rock-salt magnesium selenide
functional: SevenNet-0 (machine-learned potential)
longitudinal wave velocity of the polycrystalline aggregate: 5.197 km/s
transverse sound velocity v<sub>t</sub> of the polycrystalline aggregate: 2.809 km/s
elastic Debye temperature θ<sub>D</sub>: 338.6 K

(010)-oriented Ta<sub>2</sub>NbCN<sub>2</sub> surface (Amm2), thickness t = 18.5 Å
functional: DFT-PBEsol
WF: 4.33 eV

ordered In<sub>0.5</sub>Al<sub>0.5</sub>P<sub>0.5</sub>As<sub>0.5</sub> (R3m), neutral In-on-P antisite defect, 28-site supercell
functional: DFT-PBEsol
remark: doubtful: the moment doesn't fit the electron count, so bands are partly filled on this k-mesh
net spin magnetic moment per cell: 0.636 Bohr magnetons
maximum local spin moment: 0.044 Bohr magnetons

geikielite (MgTiO3) (R-3), Li substituting for Mg, 1 in 8
functional: DFT-PBE
net spin magnetic moment per cell: 1 Bohr magnetons
maximum local spin moment: 0.067 Bohr magnetons

HfSnS<sub>2</sub>Se<sub>2</sub> (Pm)
functional: PBE+D3(BJ)
a: 5.970 Å
cell length b: 3.679 Å
unit cell dimension c: 6.531 Å
crystal density: 6.012 g/cc
mean nearest-neighbor separation: 2.580 Å
average nearest-neighbor distance around Sn (CN = 6): 2.664 Å

(010)-oriented GeSi<sub>2</sub>N<sub>4</sub> surface (P2<sub>1</sub>/m), thickness t = 4.4 Å
functional: rev-vdW-DF2
theoretical E<sub>g</sub>: 0.67 eV

Fe<sub>2</sub>AsCl (P4mm), free-standing 2D crystal, 3-layer
functional: rev-vdW-DF2
density of states N(E) averaged over approximately E<sub>F</sub> ± 0.2 eV: 0.511 states/eV per atom
spin polarization near the Fermi level: 25.37 %
maximum local spin moment: 2.292 Bohr magnetons

(110)-oriented intermetallic ScZrCu<sub>2</sub> surface (P4/mmm), thickness t = 6.8 Å
functional: DFT-PBE
remark: doubtful: it includes the strain energy of another functional's geometry
γ<sub>surf</sub>: 1.40 J m⁻²

titanium tin selenide TiSnSe (P3m1), substitutional In impurity at the Sn site, doped with 11.1% indium
functional: DFT-PBEsol
density of states N(E) averaged over approximately E<sub>F</sub> ± 0.4 eV: 0.622 states/eV per atom

CdIn2Se4 (I-42m), (101) surface, 5.3 Å film
functional: optB86b-vdW
electron affinity χ: 4.71 eV

ZrRuNiSi2 (I-4m2)
functional: DFT-PBE
stiffness matrix element C33: 320.7 GPa
stiffness matrix element C44: 90.43 GPa

MnCr2S4 (I41/amd), In substituting for Mn, 1 in 4
functional: MACE-MPA-0 (machine-learned potential)
substitutional energy: 0.11 eV